First-principles data

With optB88-vdW//r2SCAN+rVV10, we obtain for trihydrido(trimethylamine)aluminium adsorbed on a full inhibitor layer of butanethiol (bound by BuSH → C4H9S* + ½ H2; 6.1 per nm²), less one molecule per cell, on clean Cu(111) surface (slab cell with a surface area of 1.48 nm²) (remark: not checked against measurements; it binds more strongly between the inhibitors) an E_ads of the molecule (negative = bound) of -0.56 eV.

With transition-state theory on r2SCAN+rVV10, we obtain for the reaction MoOCl4 → MoOCl3* + Cl* on W(110), with half a layer of O in threefold hollows (2×1) (1.13 nm² cell, gas at 10 Pa) (remark: this method missed its lab check on sticking probabilities; a structure isn't fully relaxed; includes a rearrangement of the surface; with estimated vibrations) an Arrhenius activation energy for reaction from the adsorbed state (250 °C) of 0.07 eV, a log10 of the prefactor of the reaction from the adsorbed state in s⁻¹ at 250 °C of 13.0 and a base-10 logarithm of the unimolecular rate constant from the adsorbed state in s⁻¹ at 250 °C of 12.4.

Calculations on the reaction O-H* + HfCl4 → O-HfCl3* + HCl at a full inhibitor layer of (dimethylamino)trimethylsilane (bound by SiMe3(NMe2) + H* → SiC3H9* + C2H7N; 2.8 per nm²) on hydroxylated wurtzite ZnO(0001) (5.6 bridging OH/nm²) (slab cell with a surface area of 1.44 nm²) with HSE06-D3(BJ)//r2SCAN+rVV10 (remark: not checked against measurements; a surface atom is drawn up, over an unknown barrier; other bonds change too; the polar slab has an unscreened field) yield an overall reaction energy, separated reactants to separated products of -1.12 eV.

With transition-state theory on optB88-vdW//r2SCAN+rVV10, we obtain for the reaction Ru(EtCp)(dmpd) → C14H19Ru* + H* (by C-H scission; Ru(EtCp)(dmpd) = (2,4-dimethylpentadienyl)(ethylcyclopentadienyl)ruthenium) on bare Mo(110) (1.12 nm² cell, gas at 10 Pa) (remark: r2SCAN+rVV10 missed its lab check on sticking probabilities; a lower path may exist; assumes that the H is carried off; crowded by its periodic images; the adsorbed molecule has a nearly broken bond) a log10 of the net rate per site in s⁻¹ at 150 °C, ignoring competing reactions of 3.5, a log10 of the net rate per site in s⁻¹ at 250 °C, ignoring competing reactions of 4.1, a log10 of the net rate per site in s⁻¹ at 350 °C, ignoring competing reactions of 4.1 and a log10 of the net rate per site in s⁻¹ at 450 °C, ignoring competing reactions of 4.1.

With transition-state theory on optB88-vdW//r2SCAN+rVV10, we obtain for the reaction [C3H4F3S]* + Ru(EtCp)2 → EtCp* + [C3H4F3S]Ru(EtCp) (Ru(EtCp)2 = bis(ethylcyclopentadienyl)ruthenium) at a full inhibitor layer of CF3C2H4SH (bound by CF3C2H4SH → C3H4SF3* + ½ H2; 5.7 per nm²), less one molecule per cell, on clean Ru(0001) surface (1.57 nm² supercell, gas pressure 10 Pa) (remark: not checked against measurements; an inhibitor lifts off the surface, over an unknown barrier; from a constrained structure, not a true saddle; includes a rearrangement of the surface; the reference layer relaxed to a lower form; the top may be a constrained point on the way into the layer; with estimated vibrations) a base-10 logarithm of the unimolecular rate constant from the adsorbed state in s⁻¹ at 250 °C of -25.2.

Calculations on the reaction Hf(NMe2)4 → HfC8H24N4(H)* (in which the surface's O-H bond parts, with what it took from the surface in brackets; Hf(NMe2)4 = tetrakis(dimethylamido)hafnium) at a full inhibitor layer of phenylphosphonic acid (bound by PhPO3H2 + OH* → PC6H5O3* + H* + H2O; 3.3 per nm²) on amorphous HfO2 with 6.7 OH per 100 Å² of surface (1.19 nm² supercell, gas pressure 10 Pa) with transition-state theory on ωB97M-V//r2SCAN+rVV10 (remark: not checked against measurements; one patch of a glass that a learned potential made; with estimated vibrations) yield a base-10 logarithm of the unimolecular rate constant from the adsorbed state in s⁻¹ at 250 °C of -2.3.

Calculations on MoCl5 adsorbed on a full inhibitor layer of acetic acid (bound by AcOH + OH* → C2H3O2* + H2O; 4.1 per nm²) on OH-terminated a-MoO3 (4.1 OH/nm²) as a model for molybdenum native oxide (slab cell with a surface area of 1.46 nm²) with transition-state theory on HSE06-D3(BJ)//r2SCAN+rVV10 (remark: not checked against measurements; a structure isn't fully relaxed; one patch of a glass that a learned potential made; the reference layer relaxed to a lower form; with estimated vibrations) yield an Arrhenius parameter E_a of molecular desorption at 400 °C of 0.79 eV, a base-10 logarithm of the rate constant for desorption of the intact molecule in s⁻¹ at 250 °C of 9.7, a base-10 logarithm of the rate constant for desorption of the intact molecule in s⁻¹ at 400 °C of 11.4 and a base-10 logarithm of the rate constant for desorption of the intact molecule in s⁻¹ at 550 °C of 12.5.

Calculations on the reaction Mo(CO)6 → Mo(CO)5* + CO* at a full inhibitor layer of benzenethiol (bound by PhSH → C6H5S* + ½ H2; 2.8 per nm²), less one molecule per cell, on bare TiN(100) surface (1.78 nm² supercell, gas pressure 10 Pa) with transition-state theory on r2SCAN+rVV10 (remark: not checked against measurements; the inhibitors move aside, over an unknown barrier; with estimated vibrations) yield a decadic logarithm of the reverse reaction rate constant, k in s⁻¹, at 250 °C of 4.7.

With transition-state theory on r2SCAN+rVV10, we obtain for the reaction RuCp2 → Ru(C5H5)* + C5H5* (RuCp2 = bis(cyclopentadienyl)ruthenium) on amorphous Al2O3 bearing 7.2 fluorine atoms per square nanometer (1.11 nm² supercell, gas pressure 10 Pa) (remark: this method missed its lab check on sticking probabilities; a lower path may exist; a structure isn't fully relaxed; one patch of a glass that a learned potential made; the product can fall back, so it assumes a further step that takes 1 s; the slab has a lower form) a log10 of the net rate per site in s⁻¹ at 150 °C, ignoring competing reactions of -34.7, a log10 of the net rate per site in s⁻¹ at 250 °C, ignoring competing reactions of -30.5, a log10 of the net rate per site in s⁻¹ at 350 °C, ignoring competing reactions of -27.6 and a log10 of the net rate per site in s⁻¹ at 450 °C, ignoring competing reactions of -25.6.

Calculations on MoO2Cl2 adsorbed on a full inhibitor layer of butanethiol (bound by BuSH + NH2* → C4H9S* + NH3; 3.4 per nm²) on (NH2 + H)/Si(100)-(2×1) (1 NH2 and 1 H per dimer, all NH2 on the same side of the row) (1.18 nm² supercell, gas pressure 10 Pa) with transition-state theory on rev-vdW-DF2//r2SCAN+rVV10 (remark: not checked against measurements; with estimated vibrations) yield a log10(θ) at adsorption-desorption equilibrium for the intact molecule, 400 °C, reactions ignored of -10.8.

With transition-state theory on HSE06-D3(BJ)//r2SCAN+rVV10, we obtain for the reaction CoCp(CO)2 → Co(C5H5)(CO)* + CO (CoCp(CO)2 = dicarbonyl(cyclopentadienyl)cobalt) at a full inhibitor layer of acetic acid (bound by AcOH + OH* → C2H3O2* + H2O; 0.7 per nm²) on methylated amorphous SiO2 with 2.8 × 10¹⁴ Si-CH3/cm² and 1.4 × 10¹⁴ OH/cm² (SiOCH model) (1.45 nm² supercell, gas pressure 10 Pa) (remark: not checked against measurements; one patch of a glass that a learned potential made; the slab may have a lower form; with estimated vibrations) a 250 °C desorption rate constant of the gaseous product, as log10(k/s⁻¹) of 12.8.

With transition-state theory on optB88-vdW//r2SCAN+rVV10, we obtain for the reaction OH* + aniline → NHPh* + H2O on Si0.5Ge0.5(100) with OH on each dimer's Si and H on its Ge, on alternate sides of the row (1.22 nm² supercell, gas pressure 10 Pa) (remark: r2SCAN+rVV10 missed its lab check on sticking probabilities; a higher saddle may lie on the way; one random arrangement of the alloy) a decadic logarithm of the reverse reaction rate constant, k in s⁻¹, at 250 °C of 0.6.

Calculations on the reaction O-H* + Ru(chd)(CO)3 → O-Ru(CO)3(chd·H)* (Ru(chd)(CO)3 = tricarbonyl(1,3-cyclohexadiene)ruthenium) on amorphous WO3 with an OH density of 4.1 nm⁻², as a model of native W oxide (1.46 nm² supercell, gas pressure 10 Pa) with transition-state theory on HSE06-D3(BJ)//r2SCAN+rVV10 (remark: r2SCAN+rVV10 missed its lab check on sticking probabilities; a higher saddle may lie on the way; one patch of a glass that a learned potential made; the product can fall back, so it assumes a further step that takes 1 s) yield a log10 of the net rate per site in s⁻¹ at 150 °C, ignoring competing reactions of -4.7, a log10 of the net rate per site in s⁻¹ at 250 °C, ignoring competing reactions of -6.7, a log10 of the net rate per site in s⁻¹ at 350 °C, ignoring competing reactions of -8.0 and a log10 of the net rate per site in s⁻¹ at 450 °C, ignoring competing reactions of -8.9.

With optB88-vdW//r2SCAN+rVV10, we obtain for the reaction C4H9S* → C4H8 + SH* at a full inhibitor layer of butanethiol (bound by BuSH → C4H9S* + H*; 3.6 per nm²) on CoSi2(111) terminating in a Si-Co-Si sandwich layer, without adsorbates (slab cell with a surface area of 1.10 nm²) (remark: r2SCAN+rVV10 missed its lab check on layers' densities and losses) a reaction energy before product desorption of 0.36 eV, a ΔE_rxn (separated products) of 1.44 eV and a product desorption energy of 1.08 eV.

Calculations on a full inhibitor layer of pyridine (bound by pyridine → C5H4N* + ½ H2) on clean distorted cubic-phase TaN(100) (1.54 nm² supercell, coverage of 5.2 molecules/nm²) with r2SCAN+rVV10 (remark: its electronic state is in doubt; r2SCAN+rVV10's magnetism here may be an artefact) yield a mean carbon-tantalum bond length to the surface of 2.23 Å, a mean nitrogen-tantalum bond length to the surface of 2.22 Å, a mean Bader (QTAIM) charge of a molecule's largest adsorbed fragment of -0.66 e and a Δμ per cell vs. the uninhibited surface (positive for positive end outward) of 0.58 e Å.

With transition-state theory on optB88-vdW//r2SCAN+rVV10, we obtain for the reaction [C6H6N]* + Ru(tmm)(CO)3 → [C6H6N]Ru(tmm)(CO)2* + CO (Ru(tmm)(CO)3 = tricarbonyl(trimethylenemethane)ruthenium) at a full inhibitor layer of aniline (bound by aniline + OH* → C6H6N* + H2O; 3.6 per nm²), less one molecule per cell, on wurtzite CoO(0001) with 5.7 bridging OH per nm² (a model of native cobalt oxide) (1.40 nm² supercell, gas pressure 10 Pa) (remark: not checked against measurements; a higher saddle may lie on the way; from a constrained structure, not a true saddle; the constraint may raise the top; this method nearly closes the oxide's gap; with estimated vibrations) a base-10 logarithm of the unimolecular rate constant from the adsorbed state in s⁻¹ at 250 °C of -22.7.